Computed values

When Ti(C₂H₅)Cl₃(ads) → Ti(C₂H₄)Cl₃(ads) + H(ads) on Al-terminated γ-TiAl(110) is calculated with harmonic transition-state theory on r²SCAN+rVV10//rev-vdW-DF2 (remark: the same calculation in rev-vdW-DF2 missed its lab check on barriers; the slab's lower magnetic state isn't used; further bonds break past the saddle), the log₁₀ of the forward rate constant kf (s⁻¹) at 200 °C is 4.3, the log₁₀ of the forward rate constant kf (s⁻¹) at 300 °C is 5.8, the log₁₀ of the forward rate constant kf (s⁻¹) at 400 °C is 6.9 and the log10 of the backward rate constant in site⁻¹ s⁻¹ at 300 °C and unit coverages is 6.0.

We ran DFT-r2SCAN on an O vacancy near the o-Hf₀.₅Zr₀.₅O₂(100)/a-SiO₂ interface (interface 2, depth 2.1 Å into a-SiO₂, 2 silicon neighbors) (remark: one site in one model; not converged with the cell's size; the same calculation in HSE06 missed its lab check) and found that its ε(+2/0) above the valence band of orthorhombic-phase Hf₀.₅Zr₀.₅O₂ is 0.67 eV.

When W_Al at the Σ3 (112)[11̄0] STGB in CsCl-type RuAl (1 solute atom per 0.87 nm²) is calculated with DFT-r2SCAN (remark: not checked against measurements; the host has moments that may be an artifact), the Rice-Wang change in work of separation per solute atom, solute at its most stable site on either fracture surface (negative if embrittling) is 0.30 eV, the work of separation with solute minus that without, per area (solute at the most stable site of either fracture surface) is 0.06 J/m^2 and the segregation energy at the free surface for the solute in its preferred site on either fracture surface, zero at a substitutional site in bulk RuAl (negative = segregates) is 0.04 eV.

We ran a mean-field microkinetic model on RPBE//rev-vdW-DF2 (worse than guessing on published processes) on ruthenium thermal ALD on the Ru(101̄5) surface by alternating Ru(DMBD)(CO)₃ and H₂ pulses (doses: 10 Pa for 2 s then 100 Pa for 10 s, with 5 s purges, dmbd: 2,3-dimethylbutadiene) (remark: this model missed its lab check; every site acts as a step edge in the model; the model has no sink for the precursor's carbon, so any that stays limits growth; no growth of Ru; that may be false, as this functional puts deposition too far uphill; a gap in growth may be false, as a full layer can jam in the model) and found that its net GPC (Ru, 100 °C) is 0.011 atoms/nm².

We ran PBE0-D3(BJ) on the gas-phase reaction Fe(CO)4(thf) → Fe(CO)4 + THF (thf: tetrahydrofuran) and found that its d_reactant(Fe-O), leaving ligand is 2.063 Å, its sum of Wiberg-Mayer bond orders to the leaving ligand is 0.22, its relaxed force constant of the bond that breaks is 115 N/m, its Q_Bader(L), L = leaving ligand, reactant geometry is 0.09 e and its electronic dissociation energy to frozen fragments is 143 kJ mol⁻¹.

We ran r²SCAN-D4/SMD//B3LYP-D4 with no outer waters on the aqueous conversion of [Ni(C3H3O4)(H2O)4]⁺ (octahedral, triplet, ligand bound by 2 carboxyl O, protonated at carboxyl O) to [Ni(C3H3O4)(H2O)5]⁺ (octahedral, triplet, ligand bound by 1 carboxyl O, protonated at carboxyl O) (balanced by liquid water; ligand, in any protonation state: malonate) (remark: not checked against measurements) and found that its standard ΔG at 25 °C is -2.0 kJ mol⁻¹.

We ran DFT-PBEsol on the band of the umbrella of CH3 bonded to Si (mixed with the Si-C stretch of CH3 bonded to Si; 8 modes per cell) on α-cristobalite SiO2(101) with 4.9 Si-CH3 per nm² (simulation cell of 1.6 nm²) (remark: such values missed their lab check in r2SCAN+rVV10) and found that its intensity-weighted ⟨ν̃_harm⟩ is 1224 cm^-1.

When TiO₂:Mg,Ta (rutile, 1 Mg_Ti + 2 Ta_Ti in 8 f.u.) (minimum-energy arrangement among those tried, cell and ions relaxed to zero stress, Imm2, a ≤ b along the undistorted rutile axes, single-domain state, fixed cell, 0 K) is calculated with DFT-PBEsol (remark: the same calculation in r2SCAN+rVV10 missed its lab check; functionals disagree on how polar it is; the cell is polar, so this may be a frozen ferroelectric's response; undoped rutile TiO2 comes out much too soft), the effective k value along c over ±1 MV/cm is 175, the ΔPc at 1 MV/cm is 15.43 μC cm⁻² and the energy storage density at 1 MV/cm along c is 6.83 J/cm³.